Computed values

In/Mo co-substituted anatase TiO2 with 2 In and 1 Mo on the Ti sublattice per 16 f.u. (lowest arrangement found, stress-free, space group C2, the ideal anatase cell's axes a ≤ b) was studied in GGA-PBEsol (remark: the same calculation in PBEsol on the r2SCAN+rVV10 structure missed its lab check), where its electronic contribution to the permittivity along a equals 6.42, its high-frequency dielectric constant along b equals 6.42 and its ε^∞_cc equals 5.94.
Ba/Zr co-doped SrTiO3 perovskite (1 Ba replacing Sr and 1 Zr replacing Ti per 8 f.u.) (one quasi-random cell, stress-free, space group R3, pseudocubic axes a ≤ b ≤ c) was studied in PBEsol on r²SCAN+rVV10 geometries (remark: this method missed its lab check), where its electronic contribution to the permittivity along a equals 5.81, its high-frequency dielectric constant along b equals 5.81 and its ε^∞_cc equals 5.81.
layered perovskite Sr5Ti4O13 (Ruddlesden-Popper type) with Sn occupying 2 of the Ti sites in every 2 formula units (lowest arrangement found, stress-free, space group Cc, the ideal Ruddlesden-Popper cell's axes a ≤ b) was studied in DFT-LDA (remark: the same calculation in PBEsol on the r2SCAN+rVV10 structure missed its lab check), where its electronic contribution to the permittivity along a equals 5.36, its high-frequency dielectric constant along b equals 5.36 and its ε^∞_cc equals 5.17.